Within DFT (r2SCAN), Sr2AuZnN (P2_1/m) is found to have a colour CIELAB (L*) of 61, a colour CIELAB (a*) of 1, a colour CIELAB (b*) of -1 and a colour CIELAB (C*) of 2.

Cu5Au5Al2 (C2/m) was studied in DFT (r2SCAN), where its colour CIELAB (L*) equals 82, its colour CIELAB (a*) equals 11, its colour CIELAB (b*) equals 9 and its colour CIELAB (C*) equals 14.

Pd3Sn2Se2 (R-3m) was studied in DFT (r2SCAN), where its colour CIELAB (L*) equals 77, its colour CIELAB (a*) equals 3, its colour CIELAB (b*) equals 3 and its colour CIELAB (C*) equals 5.

Within DFT (r2SCAN), Ba2RhC2 (P-3m1) is found to have a colour CIELAB (L*) of 69, a colour CIELAB (a*) of -3, a colour CIELAB (b*) of 1 and a colour CIELAB (C*) of 4.

Fe2MnSi (P4/mmm) was studied in DFT (r2SCAN), where its colour CIELAB (L*) equals 81, its colour CIELAB (a*) equals 1, its colour CIELAB (b*) equals 3 and its colour CIELAB (C*) equals 3.

Within DFT (r2SCAN), Y3Cu4Ge4 (Immm) is found to have a colour CIELAB (L*) of 70, a colour CIELAB (a*) of 7, a colour CIELAB (b*) of 4 and a colour CIELAB (C*) of 8.

Cu7Ag (Cmmm) was studied in DFT (r2SCAN), where its colour CIELAB (L*) equals 85, its colour CIELAB (a*) equals 1, its colour CIELAB (b*) equals 8 and its colour CIELAB (C*) equals 8.

Within DFT (r2SCAN), NpOsPN (P4/nmm) is found to have a colour CIELAB (L*) of 70, a colour CIELAB (a*) of 5, a colour CIELAB (b*) of 6 and a colour CIELAB (C*) of 8.